Relaxed structures from a DFT study of these cases:
- the reaction Co(CH3CN)* + CH3CN(g) → Co(CH3CN)2* at the added Co atom (originally bonded to 4 Cl) on CoCl2(10-14) with one added CoCl2 unit
- the reaction Co(CH3CN)2* + 2 Cl* → CoCl2(CH3CN)2(g) at the added Co atom (originally bonded to 4 Cl) on CoCl2(10-14) with one added CoCl2 unit
- the reaction Co* + 2 Cl* → CoCl2(g) at the added Co atom (originally bonded to 4 Cl) on CoCl2(10-14) with one added CoCl2 unit
- the reaction Co* + 2 Cl* + 2 CH3CN(g) → CoCl2(CH3CN)2(g) at the added Co atom (originally bonded to 4 Cl) on CoCl2(10-14) with one added CoCl2 unit
- the etch reaction CoCl2(s) + 2 CH3CN(g) → CoCl2(CH3CN)2(g) of bulk CoCl2 (R-3m)
- the added Co atom (originally bonded to 4 Cl) carrying 1 CH3CN on CoCl2(10-14) with one added CoCl2 unit
- the added Co atom (originally bonded to 4 Cl) carrying 2 CH3CN on CoCl2(10-14) with one added CoCl2 unit

They can include metastable forms and reference structures, such as a clean host or a free molecule. Learned potentials proposed many of the starting structures, and made any amorphous part.

A slab (C4Cl50Co25H6N2, net moment 75 μB), relaxed in r2SCAN+rVV10 with the first 18 atoms held:
87
Lattice="12.6963 0 0 4.9352 11.6979 0 0 0 30" pbc="T T F"
Cl 12.586 0.162 6.004
Cl 2.826 2.115 6
Cl 5.766 4.064 6.002
Cl 8.706 6.013 6.003
Cl 11.646 7.96 6.004
Cl 14.584 9.909 6.005
Cl 7.898 0.851 6.411
Cl 10.836 2.801 6.411
Cl 13.774 4.753 6.413
Cl 4.016 6.702 6.414
Cl 6.955 8.65 6.414
Cl 9.894 10.598 6.411
Co 10.335 0.365 6.519
Co 13.272 2.317 6.518
Co 3.514 4.268 6.518
Co 6.454 6.216 6.52
Co 9.395 8.165 6.52
Co 12.332 10.114 6.519
Co 7.806 0.999 8.812
Cl 5.421 1.407 8.848
Co 10.735 2.945 8.813
Co 13.674 4.911 8.82
Cl 11.287 5.301 8.849
Co 3.906 6.873 8.84
Co 6.841 8.815 8.842
Co 9.785 10.755 8.816
Cl 10.207 0.56 8.858
Cl 13.139 2.522 8.855
Cl 8.353 3.353 8.859
Cl 3.378 4.483 8.853
Cl 6.307 6.435 8.857
Cl 14.227 7.266 8.897
Cl 9.247 8.376 8.853
Cl 4.461 9.222 8.932
Cl 12.197 10.319 8.854
Cl 7.401 11.159 8.895
Cl 7.749 1.104 11.247
Cl 10.661 3.041 11.248
Co 5.378 1.506 11.275
Cl 2.998 1.956 11.256
Co 8.292 3.448 11.304
Cl 5.896 3.898 11.276
Cl 13.598 4.99 11.257
Co 11.207 5.385 11.275
Cl 8.803 5.831 11.277
Cl 3.838 6.936 11.294
Cl 11.723 7.75 11.259
Cl 6.806 8.905 11.293
Cl 9.744 10.852 11.254
Co 14.147 7.342 11.351
Co 4.398 9.312 11.381
Co 7.365 11.262 11.35
Cl 14.686 9.683 11.461
Cl 4.997 11.675 11.458
Co 2.8 2.157 13.571
Co 5.767 4.107 13.607
Co 8.66 6.036 13.608
Co 11.609 8.01 13.575
Cl 5.313 1.677 13.684
Cl 8.187 3.606 13.746
Cl 11.074 5.513 13.688
Cl 13.947 7.392 13.797
Cl 4.334 9.41 13.768
Cl 7.396 11.465 13.795
Co 12.699 0.101 13.931
Cl 10.254 0.488 13.859
Cl 13.258 2.435 13.92
Co 14.599 9.78 13.937
Cl 12.228 10.18 13.931
Cl 6.423 6.257 14.144
Cl 3.535 4.252 14.24
Cl 9.389 8.153 14.229
H 12.811 4.608 15.749
H 10.474 11.292 15.907
Co 10.33 0.392 16.203
Cl 14.721 9.802 16.296
Cl 17.579 11.688 16.294
N 8.345 0.736 16.603
N 10.811 2.361 16.572
C 11.463 3.307 16.625
C 5.805 0.252 16.736
C 7.212 0.544 16.654
H 5.22 1.168 16.661
C 12.321 4.459 16.713
H 11.743 5.349 16.962
H 13.079 4.286 17.478
H 10.526 11.452 17.682

A slab (C4Cl50Co25H6N2, net moment 75 μB), relaxed in r2SCAN+rVV10 with the first 18 atoms held:
87
Lattice="12.6963 0 0 4.9352 11.6979 0 0 0 30" pbc="T T F"
Cl 12.586 0.162 6.004
Cl 2.826 2.115 6
Cl 5.766 4.064 6.002
Cl 8.706 6.013 6.003
Cl 11.646 7.96 6.004
Cl 14.584 9.909 6.005
Cl 7.898 0.851 6.411
Cl 10.836 2.801 6.411
Cl 13.774 4.753 6.413
Cl 4.016 6.702 6.414
Cl 6.955 8.65 6.414
Cl 9.894 10.598 6.411
Co 10.335 0.365 6.519
Co 13.272 2.317 6.518
Co 3.514 4.268 6.518
Co 6.454 6.216 6.52
Co 9.395 8.165 6.52
Co 12.332 10.114 6.519
Co 7.802 0.999 8.815
Co 10.742 2.943 8.819
Co 13.671 4.913 8.825
Co 3.903 6.875 8.839
Co 6.837 8.819 8.839
Co 9.783 10.764 8.814
Cl 10.207 0.563 8.858
Cl 5.418 1.416 8.857
Cl 13.142 2.52 8.857
Cl 8.357 3.356 8.851
Cl 3.374 4.486 8.854
Cl 11.289 5.298 8.868
Cl 6.304 6.435 8.857
Cl 14.222 7.272 8.897
Cl 9.243 8.382 8.852
Cl 4.458 9.222 8.929
Cl 12.196 10.321 8.853
Cl 7.392 11.167 8.888
Cl 9.745 10.863 11.243
Cl 7.741 1.106 11.251
Co 5.369 1.511 11.296
Cl 2.986 1.972 11.292
Cl 10.668 3.035 11.26
Co 8.293 3.445 11.278
Cl 5.897 3.907 11.284
Cl 13.599 4.998 11.272
Co 11.218 5.371 11.31
Cl 8.803 5.823 11.277
Cl 3.827 6.938 11.294
Co 14.136 7.364 11.346
Cl 11.709 7.746 11.259
Cl 6.798 8.902 11.286
Co 7.357 11.272 11.329
Co 4.394 9.306 11.392
Cl 14.697 9.714 11.45
Cl 4.981 11.664 11.488
Co 2.861 2.154 13.628
Co 5.771 4.089 13.614
Co 8.737 6.073 13.599
Co 11.619 8.098 13.56
Cl 5.304 1.689 13.725
Cl 8.192 3.592 13.707
Cl 11.081 5.514 13.738
Cl 7.431 11.432 13.724
Cl 13.925 7.447 13.773
Cl 4.318 9.339 13.79
Co 12.72 0.064 13.95
Co 14.568 9.902 13.897
Cl 12.215 10.265 13.908
Cl 10.394 0.445 14.094
Cl 13.333 2.383 14.123
Cl 3.555 4.314 14.235
Cl 6.493 6.232 14.206
Cl 9.394 8.201 14.193
H 9.615 3.085 15.851
H 11.379 3.193 15.914
Cl 14.489 9.619 16.303
Cl 5.429 11.321 16.294
C 10.476 3.074 16.522
H 5.488 6.68 16.632
H 3.8 6.232 16.917
C 10.547 1.809 17.193
H 10.406 3.89 17.242
Co 16.215 10.672 17.233
C 4.698 6.638 17.387
N 10.642 0.775 17.695
C 4.421 7.965 17.86
H 5.006 5.99 18.208
N 4.169 9.046 18.172

A slab (C4Cl50Co25H6N2, net moment 75 μB), relaxed in r2SCAN+rVV10 with the first 18 atoms held:
87
Lattice="12.6963 0 0 4.9352 11.6979 0 0 0 30" pbc="T T F"
Cl 12.586 0.162 6.004
Cl 2.826 2.115 6
Cl 5.766 4.064 6.002
Cl 8.706 6.013 6.003
Cl 11.646 7.96 6.004
Cl 14.584 9.909 6.005
Cl 7.898 0.851 6.411
Cl 10.836 2.801 6.411
Cl 13.774 4.753 6.413
Cl 4.016 6.702 6.414
Cl 6.955 8.65 6.414
Cl 9.894 10.598 6.411
Co 10.335 0.365 6.519
Co 13.272 2.317 6.518
Co 3.514 4.268 6.518
Co 6.454 6.216 6.52
Co 9.395 8.165 6.52
Co 12.332 10.114 6.519
Co 7.794 1.001 8.82
Co 10.735 2.949 8.814
Co 13.674 4.921 8.825
Co 3.908 6.869 8.848
Co 6.836 8.816 8.829
Co 9.79 10.757 8.819
Cl 10.197 0.566 8.857
Cl 5.409 1.411 8.871
Cl 13.14 2.529 8.852
Cl 8.348 3.353 8.856
Cl 3.377 4.485 8.857
Cl 11.289 5.303 8.855
Cl 6.307 6.433 8.858
Cl 14.236 7.274 8.912
Cl 9.244 8.378 8.853
Cl 4.456 9.213 8.921
Cl 12.196 10.321 8.857
Cl 7.407 11.161 8.873
Cl 11.732 7.755 11.244
Cl 0.045 0.007 11.296
Cl 7.726 1.105 11.259
Co 5.353 1.506 11.316
Cl 2.955 1.949 11.305
Cl 10.663 3.041 11.253
Co 8.281 3.442 11.291
Cl 5.88 3.892 11.294
Cl 13.604 4.997 11.269
Co 11.22 5.385 11.289
Cl 8.801 5.819 11.252
Cl 3.85 6.955 11.315
Cl 6.793 8.906 11.282
Cl 9.733 10.857 11.262
Co 7.36 11.255 11.315
Co 14.154 7.366 11.373
Co 4.401 9.318 11.387
Cl 14.727 9.711 11.499
Co 12.535 0.208 13.617
Co 2.834 2.154 13.641
Co 5.739 4.098 13.626
Co 8.706 6.046 13.574
Co 11.656 8.085 13.551
Cl 5.259 1.676 13.746
Cl 8.172 3.6 13.718
Cl 11.083 5.523 13.696
Cl 7.29 11.426 13.734
Cl 13.948 7.441 13.784
Cl 4.4 9.519 13.815
Cl 12.226 10.249 13.924
Cl 10.3 0.507 13.98
Co 14.583 9.905 14.016
Cl 9.402 8.193 14.102
Cl 13.286 2.329 14.227
Cl 3.5 4.315 14.158
Cl 6.467 6.251 14.164
H 10.455 3.332 15.418
H 7.169 8.409 15.819
H 8.021 9.914 16.197
Cl 14.562 9.581 16.332
C 10.746 3.37 16.469
H 11.713 3.868 16.546
C 7.339 9.161 16.592
C 6.083 9.76 16.942
C 10.839 2.025 16.962
H 9.997 3.925 17.035
N 5.062 10.216 17.208
N 10.903 0.935 17.323
H 7.783 8.689 17.469
Co 15.948 10.731 17.707
Cl 15.543 10.261 19.763

A slab (C4Cl50Co25H6N2, net moment 75 μB), relaxed in r2SCAN+rVV10 with the first 18 atoms held:
87
Lattice="12.6963 0 0 4.9352 11.6979 0 0 0 30" pbc="T T F"
Cl 12.586 0.162 6.004
Cl 2.826 2.115 6
Cl 5.766 4.064 6.002
Cl 8.706 6.013 6.003
Cl 11.646 7.96 6.004
Cl 14.584 9.909 6.005
Cl 7.898 0.851 6.411
Cl 10.836 2.801 6.411
Cl 13.774 4.753 6.413
Cl 4.016 6.702 6.414
Cl 6.955 8.65 6.414
Cl 9.894 10.598 6.411
Co 10.335 0.365 6.519
Co 13.272 2.317 6.518
Co 3.514 4.268 6.518
Co 6.454 6.216 6.52
Co 9.395 8.165 6.52
Co 12.332 10.114 6.519
Co 7.802 1.002 8.813
Co 10.735 2.945 8.815
Co 13.671 4.916 8.818
Co 3.906 6.874 8.843
Co 6.836 8.823 8.84
Co 9.784 10.757 8.818
Cl 10.205 0.561 8.859
Cl 5.418 1.409 8.85
Cl 13.138 2.523 8.855
Cl 8.351 3.356 8.855
Cl 3.376 4.488 8.854
Cl 11.287 5.304 8.852
Cl 6.304 6.441 8.859
Cl 14.228 7.272 8.897
Cl 9.244 8.379 8.854
Cl 4.456 9.225 8.932
Cl 12.196 10.322 8.855
Cl 7.397 11.164 8.896
Cl 7.746 1.11 11.25
Cl 10.657 3.042 11.249
Co 5.376 1.506 11.282
Cl 2.994 1.959 11.263
Co 8.284 3.458 11.297
Cl 5.891 3.902 11.28
Cl 13.599 4.993 11.259
Co 11.211 5.38 11.282
Cl 8.802 5.835 11.279
Cl 3.834 6.946 11.3
Cl 11.723 7.751 11.264
Cl 6.8 8.913 11.297
Cl 9.739 10.855 11.258
Co 14.143 7.346 11.354
Co 4.395 9.323 11.387
Co 7.36 11.27 11.353
Cl 14.681 9.687 11.467
Cl 4.994 11.684 11.468
Co 2.792 2.167 13.576
Co 5.765 4.113 13.612
Co 8.663 6.04 13.611
Co 11.611 8.021 13.577
Cl 5.306 1.685 13.691
Cl 8.184 3.607 13.746
Cl 11.073 5.512 13.692
Cl 13.943 7.4 13.806
Cl 4.33 9.418 13.776
Cl 7.391 11.473 13.802
Co 12.696 0.107 13.945
Cl 10.25 0.495 13.878
Cl 13.251 2.443 13.941
Co 14.593 9.792 13.942
Cl 12.224 10.191 13.939
Cl 6.427 6.262 14.149
Cl 3.532 4.264 14.241
Cl 9.391 8.157 14.239
H 12.881 4.543 15.899
H 10.432 11.354 15.882
Co 10.322 0.383 16.225
Cl 14.721 9.796 16.306
Cl 17.573 11.691 16.307
N 8.33 0.723 16.602
N 10.783 2.352 16.596
C 5.786 0.264 16.741
C 7.196 0.541 16.655
H 5.214 1.192 16.725
C 11.389 3.328 16.653
C 12.189 4.521 16.743
H 11.556 5.407 16.703
H 12.751 4.513 17.677
H 10.512 11.417 17.661
